Formula & Space group & Method & Remark & ω_max(Γ) [1/cm] \\
\hline
ordered HfS0.5Se1.5 & P-3m1 & PET-OMat-S+D3(BJ) (machine-learned potential) & without LO-TO splitting & 288 \\
C2SiW & R3m & PBE & without LO-TO splitting & 768 \\